Calculated properties

| formula | space group | theory | remark | energy of mixing ΔE_mix (reference states: NaBiSe2 and NaSbSe2, both in space group Fd-3m) [meV atom⁻¹] |
|---|---|---|---|---|
| Na4Bi3SbSe8 | R-3m | revPBE+D3(BJ) | doubtful: it includes the strain energy of another functional's geometry | 0.699 |